DFT results

When WAl5 in R32 (+2% biaxial strain in the (10-10) plane) is calculated with OFR2, the V/N is 15.5 Å^3/atom. We ran LAK on BaCaNi2Si2 in P4mm, No. 99 and found that its average DOS within approximately ±0.2 eV of the Fermi level is 0.614 states/eV per atom. When RbHg2ScTe4 in I222, No. 23 (applied [010]–[100] shear of +1.5%) is calculated with sX-LDA, the calculated band-gap energy is 1.66 eV. We ran AM05 on ScInGa2N4 in P4/mmm, No. 123 and found that its average DOS within approximately ±0.2 eV of the Fermi level is 0.089 states/eV per atom. When ordered LaGe0.25Si0.75 in Pmm2, No. 25 (+0.75% (001) biaxial strain) is calculated with HISS, the calculated band-gap energy is 0.00 eV. When Ni2Ag2In5Bi in P3m1, No. 156 (at 2 GPa) is calculated with rSCAN (remark: doubtful), the average DOS within approximately ±0.2 eV of the Fermi level is 0.451 states/eV per atom. We ran PBEsol on Zn2Si in Fm-3m, No. 225 and found that its softest optical mode frequency at q = 0 (negative if unstable) is 137.7 cm-1. When ZrTi6Sn4 in R-3m, No. 166 is calculated with LDA (remark: doubtful: it includes the strain energy of another functional's geometry), the formation energy per atom is -0.46 eV/atom. We ran PBEsol on MnFe3C4 in Pmm2, No. 25 and found that its formation energy per atom is 0.49 eV/atom. We ran PBEsol on Au5Ag4Sn in P3m1, No. 156 and found that its formation energy per atom is 0.10 eV/atom. We ran r²SCAN on W4Ge3Si5 in Cm (+3.6% biaxial strain in the (010) plane) and found that its V/N is 14.9 Å^3/atom. We ran MACE-MPA-0 (machine-learned potential) on BeZnHgSe3 in Cm, No. 8 and found that its bulk elastic modulus is 59 GPa. We ran r²SCAN on Al3B4N6As in R3m, No. 160 (+1.6% (0001) biaxial strain) and found that its cell length a is 2.976 Å, its length of lattice vector c is 50.51 Å, its crystallographic density Dx is 3.642 g/cm³, its average nearest-neighbor distance ⟨dNN⟩ is 1.665 Å, its d_min(As–first shell) is 1.952 Å and its out-of-plane strain ε⊥ for the (0001) orientation is -0.443 %. When Ca2Au4Zn3Ga in P-4m2, No. 115 (-1.5% axial strain in the [110] direction) is calculated with r²SCAN, the cell length a is 4.217 Å, the length of lattice vector c is 11.21 Å, the crystallographic density Dx is 9.445 g/cm³, the average nearest-neighbor distance ⟨dNN⟩ is 2.692 Å, the d_min(Zn–first shell) is 2.517 Å and the distance from Zn to its farthest first-shell neighbor is 2.628 Å. When SnSi6C3Ge4 in R3m is calculated with PET-MAD-S 1.6 (machine-learned potential), the single-crystal elastic constant C44 is 50.82 GPa, the isotropic Poisson ratio (VRH) is 0.266, the empirically estimated Vickers hardness is 8.769 GPa, the longitudinal wave speed cL in a polycrystal is 6.536 km s⁻¹, the transverse elastic wave velocity in the polycrystal is 3.693 km s⁻¹ and the Debye temperature ΘD from the average sound velocity is 474.7 K. When CeNiAl2 in Cmcm is calculated with r²SCAN, the average DOS within approximately ±0.2 eV of the Fermi level is 1.618 states/eV per atom, the spin polarisation near the Fermi level is 69.35 % and the largest local spin magnetic moment μ_spin is 0.759 μ_B.